Computed values

We ran r²SCAN-D4//ωB97X-D3(BJ) on the gas-phase electron-impact dissociative ionization NHCl2 + e⁻ → H⁺ + NCl2 + 2e⁻ (remark: not checked against measurements) and found that its thermochemical threshold Eth(0 K) is 16.67 eV.
We ran ωB97M-V//ωB97X-D3(BJ) on the gas-phase ion-pair formation e⁻ + WOCl4(NCMe) → WOCl4⁻ + MeCN⁺ + e⁻ (NCMe: acetonitrile) (remark: not checked against measurements) and found that its thermochemical threshold Eth(0 K) is 8.72 eV.
We ran ωB97M-V//ωB97X-D3(BJ) on the gas-phase dissociative electron attachment e⁻ + Hf(MeCp)(NMe2)3 → Hf(MeCp)(NMe2)2⁻ + NMe2 (remark: not checked against measurements) and found that its thermochemical threshold Eth(0 K) is 3.91 eV.
We ran r²SCAN-D4//ωB97X-D3(BJ) on the gas-phase dissociative electron attachment e⁻ + OsO2F2 → OsOF2⁻ + O (remark: not checked against measurements) and found that its thermochemical threshold Eth(0 K) is 2.91 eV.
We ran r²SCAN-D4//ωB97X-D3(BJ) on dissociative electron attachment to gas-phase CCl2BrI yielding Cl⁻ and CClBrI (remark: not checked against measurements) and found that its thermochemical threshold Eth(0 K) is -0.89 eV.
We ran ωB97M-V//ωB97X-D3(BJ) on the gas-phase dissociative electron attachment e⁻ + BBr3(NCMe) → BBr2(NCMe) + Br⁻ (NCMe: acetonitrile) (remark: not checked against measurements) and found that its thermochemical threshold Eth(0 K) is -0.34 eV.
When dissociative electron attachment to gas-phase BFBr2 yielding F⁻ and BBr2 is calculated with ωB97M-V//ωB97X-D3(BJ) (remark: not checked against measurements), the thermochemical threshold Eth(0 K) is 3.77 eV.
When the gas-phase dissociative electron attachment e⁻ + c-C4H2F4 → C4H2F3⁻ (SMILES F[C]1C=CC1(F)F) + F (parent molecule: 3,3,4,4-tetrafluorocyclobutene) is calculated with PBE0-D3(BJ)//ωB97X-D3(BJ) (remark: not checked against measurements), the thermochemical threshold Eth(0 K) is 3.73 eV.
When loss of a neutral Si atom on electron ionization of gaseous Si(NCO) to leave NCO⁺ and 2 free electrons is calculated with ωB97M-V//ωB97X-D3(BJ) (remark: not checked against measurements), the thermochemical threshold Eth(0 K) is 16.38 eV.
We ran r²SCAN-D4//ωB97X-D3(BJ) on the gas-phase electron-impact dissociative ionization TiCl3(NSi2H6) + e⁻ → Cl⁺ + TiCl2(NSi2H6) + 2e⁻ (remark: not checked against measurements) and found that its thermochemical threshold Eth(0 K) is 17.36 eV.
When the reaction MnI(CO)(g) + e⁻ → Mn(CO)⁺(g) + I⁻(g) + e⁻ is calculated with PBE0-D3(BJ)//ωB97X-D3(BJ) (remark: not checked against measurements), the thermochemical threshold Eth(0 K) is 6.90 eV.
We ran B2GP-PLYP-D3(BJ)//ωB97X-D3(BJ) on dissociative ionization of gas-phase IrH2Cl by electron impact to give IrH2⁺ + Cl + 2e⁻ (remark: not checked against measurements) and found that its thermochemical threshold Eth(0 K) is 12.21 eV.